We ran DFT-r2SCAN on the (130) surface of Ti3ZnO (Cmcm) (ending in Zn over 3 Ti) and found that its work function is 3.86 eV.

We ran DFT-r2SCAN on a self-trapped hole in Sr3O(CO4) (I4/mcm) and found that its trapping energy is 0.57 eV, its level above valence band is 1.98 eV and its distortion energy is 1.38 eV.

We ran DD-RSH-CAM on the V$_{O}$ defect in La(CO$_{3}$)F (P$\bar{6}$2m) (3g site at (0.42, 0, 0.5)) (remark: The perfect crystal gains by a distortion that a defect or a carrier set off in another calculation, so it is probably unstable at 0 K, and these numbers are for the undistorted form) and found that its transition level above valence band (-1/-2) is 7.87 eV and its transition level below conduction band (-1/-2) is 1.36 eV.

When the V$_{Ge}$ defect in clinopyroxene MgGeO$_{3}$ (C2/c) is calculated with r2SCAN with HSE06 band edges (remark: further charges may be stable), the transition level above valence band (+2/+1) is 0.59 eV, the transition level below conduction band (+2/+1) is 4.00 eV, the transition level above valence band (+1/0) is 1.11 eV, the transition level below conduction band (+1/0) is 3.48 eV, the transition level above valence band (0/-1) is 2.63 eV and the transition level below conduction band (0/-1) is 1.96 eV.

When a (001) slab of RbCrI$_{3}$ (C2/c) (top layer Rb, then 2 I, from the bulk band edges) is calculated with DFT-HSE06, the electron affinity is 3.09 eV.

We ran r2SCAN with HSE06 band edges on the C$_{O}$ defect in delafossite LaCuO$_{2}$ and found that its emission width at 300 K (hole capture at charge -1) is 0.43 eV.

When a (010) slab of TlGaI$_{4}$ (P2$_{1}$/c) (top layer I (out of GaI), then I, I, Ga (out of GaI), I, Tl, Tl, I, GaI, I, I, I, I, GaI and I, from the bulk band edges) is calculated with r2SCAN+rVV10, the ionization energy is 6.53 eV.

When the H$_{i}$ defect in MgPSeS$_{2}$ (C2/m) is calculated with DFT-HSE06, the transition level above valence band (+1/-1) is 1.88 eV and the transition level below conduction band (+1/-1) is 1.57 eV.